First-principles data

amorphous (ZrO2)0.58(SiO2)0.23(TiO2)0.19
functional: r2SCAN+rVV10
remark: a learned potential made the glass
average Born effective charge of O: -2.35 e
average Born effective charge of Si: 3.70 e
average Born effective charge of Ti: 4.64 e
average Born effective charge of Zr: 5.11 e

amorphous In20Ge21P12Se47
functional: r2SCAN+rVV10
remark: a learned potential made the glass
average Born effective charge of Ge: 1.93 e
average Born effective charge of In: 3.22 e
average Born effective charge of P: -0.36 e
average Born effective charge of Se: -2.14 e

amorphous Hf76Si17Al7 oxynitride with 50% N
functional: r2SCAN+rVV10
remark: a learned potential made the glass
average Born effective charge of Al: 2.96 e
average Born effective charge of Hf: 4.80 e
average Born effective charge of N: -3.09 e
average Born effective charge of O: -2.57 e
average Born effective charge of Si: 3.40 e

amorphous Si0.78Al0.22O0.451N0.959
functional: r2SCAN+rVV10
remark: a learned potential made the glass
average Born effective charge of Al: 2.79 e
average Born effective charge of N: -2.32 e
average Born effective charge of O: -1.98 e
average Born effective charge of Si: 3.21 e

amorphous In41Si24Ga22Sn13 oxide
functional: r2SCAN+rVV10
remark: a learned potential made the glass
average Born effective charge of Ga: 2.92 e
average Born effective charge of In: 3.27 e
average Born effective charge of O: -1.95 e
average Born effective charge of Si: 3.25 e
average Born effective charge of Sn: 3.92 e

amorphous Nb50La35Hf15 oxide
functional: r2SCAN+rVV10
remark: a learned potential made the glass
average Born effective charge of Hf: 5.18 e
average Born effective charge of La: 4.44 e
average Born effective charge of Nb: 5.62 e
average Born effective charge of O: -2.48 e

amorphous Al63Si37 oxynitride with 50% N
functional: r2SCAN+rVV10
remark: a learned potential made the glass
average Born effective charge of Al: 2.77 e
average Born effective charge of N: -2.32 e
average Born effective charge of O: -2.00 e
average Born effective charge of Si: 3.13 e

amorphous Si64Ca23Zr13 oxynitride with 44% N
functional: r2SCAN+rVV10
remark: a learned potential made the glass
average Born effective charge of Ca: 2.47 e
average Born effective charge of N: -2.41 e
average Born effective charge of O: -2.04 e
average Born effective charge of Si: 3.20 e
average Born effective charge of Zr: 4.41 e

amorphous Si77B12Zr11 oxide
functional: r2SCAN+rVV10
remark: a learned potential made the glass
average Born effective charge of B: 2.30 e
average Born effective charge of O: -1.71 e
average Born effective charge of Si: 3.33 e
average Born effective charge of Zr: 4.31 e

amorphous (HfO2)0.94(MgO)0.06
functional: r2SCAN+rVV10
remark: a learned potential made the glass
average Born effective charge of Hf: 5.00 e
average Born effective charge of Mg: 2.19 e
average Born effective charge of O: -2.49 e

amorphous In50Hf27Si17Ge6 oxide
functional: r2SCAN+rVV10
remark: a learned potential made the glass
average Born effective charge of Ge: 3.47 e
average Born effective charge of Hf: 4.84 e
average Born effective charge of In: 3.32 e
average Born effective charge of O: -2.14 e
average Born effective charge of Si: 3.37 e

amorphous 36.9Y2O3·19.7Ta2O5·36.1TiO2·7.4Sc2O3
functional: r2SCAN+rVV10
remark: a learned potential made the glass
average Born effective charge of O: -2.45 e
average Born effective charge of Sc: 3.88 e
average Born effective charge of Ta: 5.82 e
average Born effective charge of Ti: 4.51 e
average Born effective charge of Y: 3.98 e